First-principles data

| Crystal | Symmetry | System | Method | Remark | Result |
|---|---|---|---|---|---|
| trigonal Sc2C(0001) on monoclinic ZrTe3(001) | - | - | r²SCAN+rVV10 | - | W_sep 2.34 J/m^2; minimum distance across the interface d_min 2.84 Å; interfacial contact potential -0.725 eV |
| BeSe | P63/mmc | - | HSE06 with spin-orbit coupling where it matters, averaged at 300 K, over all directions | - | direction-averaged hole mass from HSE06 0.43 m_0 |
| t-AlF3 | - | - | r²SCAN | - | in-plane strain for the best match to the Ge(001) substrate without symmetry breaking 21.3 %; area of the smallest cell lattice-matched to germanium (001) to within 2% 209 Å²; epitaxial strain on Ge(001) (best simple symmetry-preserving lattice match) 21.3 %; misfit strain for the best simple lattice match to Ge(001) 21.1 % |
| Al3Sc(111)/rock salt-type TaC(001) | - | - | r²SCAN+rVV10 | - | W_sep 1.92 J/m^2; min(W_sep, 2γ_metal) 1.92 J/m^2; contact angle (CA) 73.7 °; vertical distance across the interface 2.31 Å |
| cubic ZrRu(100)/matlockite-type BaHBr(001) Schottky contact | - | - | r²SCAN+rVV10 with HSE06 band edges | this method failed a lab check: a barrier's change between two metals on one substrate | n-type SBH 1.60 eV; p-type SBH 2.48 eV |
| cubic YP(100) on cubic InP(110) | - | - | r²SCAN+rVV10 | this method failed a lab check: work of separation | W_sep 0.985 J/m^2 |
| cubic LaMg2(100) on TaN(11-20) [P-62m] | - | - | r²SCAN+rVV10 | - | minimum distance across the interface d_min 2.10 Å |
| hexagonal MoSe2(0001) with a tetragonal BaWO4(101) overlayer, lattice match 2 | - | - | r²SCAN+rVV10 with HSE06 band edges | - | valence-band edge of BaWO4 above that of MoSe2 -1.50 eV; conduction-band edge of BaWO4 above that of MoSe2 3.32 eV |
| InGaAs (12.5% In)/Al0.0625Ga0.9375As0.625Sb0.375 heterojunction, (001) orientation, at the in-plane lattice constant of Al0.0625Ga0.9375As0.625Sb0.375 | - | - | HSE06 + SOC | - | conduction-band edge of Al0.0625Ga0.9375As0.625Sb0.375 above that of In0.125Ga0.875As 0.298 eV; valence-band edge of In0.125Ga0.875As above that of Al0.0625Ga0.9375As0.625Sb0.375 -0.228 eV; calculated E_g(In0.125Ga0.875As) 0.772 eV; calculated E_g(Al0.0625Ga0.9375As0.625Sb0.375) 0.842 eV |
| InAlAs (50% In)/InAlAs (68.75% In) heterojunction, (001) orientation, at the in-plane lattice constant of InP | - | - | HSE06 + SOC | - | conduction-band edge of In0.6875Al0.3125As above that of In0.5Al0.5As -0.258 eV; valence-band edge of In0.5Al0.5As above that of In0.6875Al0.3125As -0.168 eV; calculated E_g(In0.5Al0.5As) 1.43 eV; calculated E_g(In0.6875Al0.3125As) 1.00 eV |
| Lu3Re on amorphous HfO2 | - | - | r²SCAN with HSE06 band edges | a learned potential made the glass; doubtful | p-type SBH 4.59 eV |
| Zr5CuBi3 | P63/mcm | (10-10) surface | r²SCAN+rVV10 | - | workfunction 4.08 eV |